| formula | case | method | remark | result |
|---|---|---|---|---|
| conversion of the ring species cyclo[C(CHCH3)CHCHCHCH]* to cyclo[C(CHCH2)CHCHCHCH]* with release of H* onto Mo(110) | - | optB88-vdW//rev-vdW-DF2 | the same calculation in rev-vdW-DF2 missed its lab check | activation energy from the adsorbed reactant 0.41 eV; transition-state energy relative to the gas-phase reactant -3.09 eV |
| reaction Ru(CH2CHCH2)(CH2CHCH)(cod)* → Ru(CH2CHCH2)(cod)* + CH2CHCH* on Ru(0001) | cod: 1,5-cyclooctadiene | r²SCAN+rVV10//rev-vdW-DF2 | the same calculation in rev-vdW-DF2 missed its lab check | activation energy from the adsorbed reactant 0.73 eV |